- ordered Ga₀.₅Al₀.₅As (P3m1, trigonal), at 1 GPa: GFN1-xTB (tight binding) volume 22 Å³ per atom
- MoReS3Te (P3m1), at 0.5 GPa: PBE+D3(BJ) density of states within about 0.2 eV of the Fermi level 0.483 states/eV per atom, spin polarisation near the Fermi level 6.77 %, largest spin moment on one atom 0.267 μB
- WMoO6 (Cmm2): MACE-MPA-0 (machine-learned potential) (remark: without LO-TO splitting) top optical phonon 964 cm⁻¹
- Al₂GaIn₃Se₄Te₂, nanosheet: DFT (PBEsol) lattice constant a 3.965 Å, lattice constant b 20.49 Å, mean distance to the nearest neighbour 2.529 Å, height between the outermost atoms 5.556 Å, shortest distance from Ga to its first shell of neighbours 2.435 Å, longest distance from Ga to its first shell of neighbours 2.605 Å
- NiO (nickel oxide) (R3̄m, rhombohedral): DFT (PBEsol) lattice constant a 2.923 Å, lattice constant c 7.089 Å, density 7.093 g/cm³, mean distance to the nearest neighbour 2.060 Å [experiment: a = 4.18 Å (NaCl type, rhombohedrally distorted), density = 6.79 g/cm³ (trigonal, 296 K, X-ray density)]
- CoCuO₆Sr₂ (P4/mmm, tetragonal): DFT (PBE) net moment 0.3 μB per atom
- LiOTeY (P3m1, trigonal): MACE-MPA-0 (machine-learned potential) (remark: without LO-TO splitting) top optical phonon 440 cm⁻¹
- LiMn₂S₄ (Fd3̄m, cubic), -2.25% uniaxial strain along [110], other dimensions held: SevenNet-0 (machine-learned potential) energy relative to the unstrained cell 2.632 meV/atom, uniaxial stress, positive in tension -2.306 GPa
- ordered Ge₀.₂₅Si₀.₇₅O₂ (P3, trigonal): rigid-ion Morse (force field) volume 18 Å³ per atom
- Pb3Bi2 (P-3m1): DFT (PBEsol) calculated band gap 0.0 eV
- ordered Hf₀.₄Zr₀.₆N (R3̄m, rhombohedral): PET-OMAD-S (machine-learned potential) elastic constant C44 189.1 GPa, Poisson's ratio (Hill average) 0.262, longitudinal speed of sound in a polycrystal 6.635 km/s, transverse speed of sound in a polycrystal 3.767 km/s, elastic Debye temperature 550.6 K
- CuNb (P6₃/mmc, hexagonal): DFT (PBE) energy of formation 0.6 eV per atom
- TiS (titanium monosulfide) (P6₃/mmc, hexagonal), +1% uniaxial strain along [0001]: DFT-LDA calculated band gap 0.0 eV
- ordered W₀.₅Mo₀.₅S₂, nanosheet, on the lattice of WMoSe4: MACE-MPA-0 (machine-learned potential) (remark: without LO-TO splitting) top optical phonon 410 cm⁻¹
- B20 cobalt monosilicide, +4.5% shear strain between [001] and [110]: GFN1-xTB (tight binding) energy relative to the unstrained cell 4.795 meV/atom, shear stress 2.912 GPa
- Be₅Hf (P6/mmm, hexagonal), +1.5% shear strain between [1-100] and [0001]: MACE-MPA-0 (machine-learned potential) energy relative to the unstrained cell 0.984 meV/atom, shear stress 2.063 GPa
- AlCdInO₄ (R3m, rhombohedral): DFT (PBEsol) elastic Debye temperature 365.7 K
- N₈VW₇ (P3m1, trigonal), +1.5% uniaxial strain along [0001], other dimensions held: DFT (PBEsol) density of states within about 0.4 eV of the Fermi level 0.439 states/eV per atom, energy relative to the unstrained cell 5.238 meV/atom, uniaxial stress, positive in tension 11.43 GPa
- InN₄Sc₂Y (I4/mmm, tetragonal): r2SCAN meta-GGA bulk modulus 191 GPa
- La₄MgOS₆ (P6₃mc, hexagonal), +2% uniaxial strain along [0001]: r2SCAN meta-GGA hole mass (harmonic mean over directions) 0.823 m_e
- O₅SbTa (I4mm, tetragonal): DFT (PBE) lattice constant a 5.323 Å, lattice constant c 9.296 Å, density 4.825 g/cm³, mean distance to the nearest neighbour 1.908 Å, shortest distance from O to its first shell of neighbours 1.869 Å, longest distance from O to its first shell of neighbours 1.935 Å
- Al₂O₆PbSn (Fm3̄m, cubic), on the lattice of PbTi2SnO6: DFT (PBEsol) calculated band gap 0.0 eV
- Al₂N₃Sc (Cm, monoclinic), -1.2% uniaxial strain along [100]: DFT (PBE) volume 12 Å³ per atom
- cubic perovskite AlBiO₃ (Pm3̄m, cubic), at 5 GPa: r2SCAN meta-GGA lattice constant a 3.729 Å, density 9.093 g/cm³, mean distance to the nearest neighbour 2.019 Å, shortest distance from Al to its first shell of neighbours 1.865 Å, longest distance from Al to its first shell of neighbours 1.865 Å, change in volume -2.233 % [experiment: AlBiO3 (perovskite, R3c) at ambient pressure: density = 8.201 g/cm³ (from unit-cell volume)]
- ST12 germanium: PET-MAD-S 1.6 (machine-learned potential) shear modulus (Hill average) 42.21 GPa, Young's modulus (Hill average) 101.3 GPa, energy relative to the lonsdaleite structure 183.6 meV/atom, Poisson's ratio (Hill average) 0.200, Vickers hardness (empirical estimate) 6.373 GPa, longitudinal speed of sound in a polycrystal 4.412 km/s [experiment: Ge (Fd-3m): shear modulus = 55.7 GPa (isotropic average), Poisson's ratio = 0.28, Vickers hardness = 7.5 GPa (single crystal, 300 K), longitudinal speed of sound = 5400 m/s; Ge (cubic, Fd-3m): Young's modulus = 130.3 GPa (298 K)]
- S₆Sn₂Zr (P3̄m1, trigonal), on the lattice of Sn2PtS6: HSE06@PBE calculated smallest direct gap 2.335 eV
- YGaAl2N4 (C2/m): DFT-LDA mean electron mass 0.43 electron masses
- InO₃Sc (R3c, rhombohedral): DFT (PBEsol) density 5.682 g/cm³, mean distance to the nearest neighbour 2.071 Å, lattice constant a 5.402 Å, lattice constant c 14.42 Å, mean distance from the In site to its 6 nearest neighbours 2.197 Å
- AlAs₄Ga₃InN (Cm, monoclinic): MACE-MPA-0 (machine-learned potential) shear modulus (Hill average) 31.09 GPa, Young's modulus (Hill average) 81.06 GPa, Poisson's ratio (Hill average) 0.303, Vickers hardness (empirical estimate) 4.695 GPa, longitudinal speed of sound in a polycrystal 4.645 km/s, transverse speed of sound in a polycrystal 2.467 km/s
- CdO₄Sc₂ (Fd3̄m, cubic): MACE-MPA-0 (machine-learned potential) bulk modulus 132 GPa
- AlN₂W (P3m1, trigonal): PET-OMAD-S (machine-learned potential) bulk modulus 252 GPa
- Al₂As₃Ga (P3m1, trigonal), +1.6% uniaxial strain along [1-100]: HSE06@PBE calculated band gap 1.8 eV